First-principles data

| crystal | space group | case | functional | remark | net magnetic moment μ [Bohr magnetons per atom] | experiment |
|---|---|---|---|---|---|---|
| Fe2CdSi | P4/mmm | - | r²SCAN | doubtful: it relaxed to a cell whose proportions differ from the given one's by over 8% | 1.1 | - |
| BaSrMn4O8 | P-31m | - | PBEsol | - | 1.1 | - |
| Mn2Fe5Pt | Imm2 | - | PBEsol | not the ground state | 0.2 | - |
| Co4Pt5In | P4/mmm | - | HSE06 | doubtful: the cell isn't fully relaxed | 1.0 | - |
| CoNi | Pm-3m | - | mBEEF | - | 1.3 | CoNi (Fm-3m): saturation moment per atom 1.2 μB (extrapolated to 0 K and infinite field, magnetic induction) |
| Pu3Al | P4mm | (001)-plane biaxial strain: +3.6%, cell clamped out of plane | GAM | - | 0.0 | - |
| Pb2MnWO6 | C2/m | 120° spiral magnetic order | LDA+U | - | 0.0 | - |
| CoNi5 | Cmmm | - | PBEsol | - | 0.8 | - |
| WMnFeZn | F-43m | on the lattice of WMnFeAl | PBEsol | - | 0.2 | - |
| Pr2ZnSi | P4/mmm | - | LDA | - | 1.1 | - |
| GdZrSb | I4/mmm | - | r²SCAN | - | 2.6 | - |
| VBiO3 | Pm-3m | using the AlBiO3 cell parameters | r²SCAN+SOC | - | 0.3 | - |